hafnium zirconium niobium nitride (Hf3ZrNb4N8) (P-6m2, hexagonal), substitutional oxygen impurity at the nitrogen site (next to 3 Hf and 3 Nb), 1 of 16 replaced by r2SCAN => lattice parameter a 6.084 Å, lattice constant c 5.581 Å, mean distance between the dopant and its 6 nearest neighbours 2.283 Å, ΔV_atom/V_atom 0.208 %
iron lead tantalum oxide (FePb2TaO6) (Fm-3m, cubic), substitutional calcium impurity at the iron site, 1 of 4 replaced by PBEsol => lattice parameter a 8.042 Å, mean distance between the dopant and its 6 nearest neighbours 2.124 Å, ΔV_atom/V_atom 2.437 %
elpasolite ScKCs2Cl6 by PBE => lattice parameter a 11.07 Å, D_calc 2.756 g/cm^3, mean distance to the closest neighbouring atom 2.840 Å, shortest interatomic distance 2.504 Å [measured: a = 10.873 Å (elpasolite)]
NiCuIn2 (P4/mmm) by PBE => lattice parameter a 3.221 Å, lattice constant c 6.365 Å, D_calc 8.847 g/cm^3, mean distance to the closest neighbouring atom 2.763 Å, mean nearest-neighbour (NN) distance of indium for a coordination number of 14 2.963 Å
thorium ruthenium germanide (ThRu2Ge2) (I4/mmm, tetragonal) by r2SCAN => lattice parameter a 4.287 Å, lattice constant c 9.920 Å
hafnium tantalum carbide (Hf6TaC7) (C2/m, monoclinic) by PBE => lattice parameter a 10.84 Å, lattice parameter b 3.267 Å, lattice constant c 9.793 Å, angle β between the conventional lattice vectors a and c 95.75 degrees
MgZnO2 (Pm) by PBE => lattice parameter a 5.259 Å, lattice parameter b 3.040 Å, lattice constant c 7.427 Å, D_calc 5.105 g/cm^3, mean distance to the closest neighbouring atom 2.129 Å, angle β between the conventional lattice vectors a and c 90.02 degrees
germanium carbide (P63/mmc, hexagonal) by rev-vdW-DF2 => lattice parameter a 3.226 Å, lattice constant c 7.182 Å, D_calc 4.342 g/cm^3, mean distance to the closest neighbouring atom 1.863 Å, mean interlayer spacing ⟨d⟩ 3.591 Å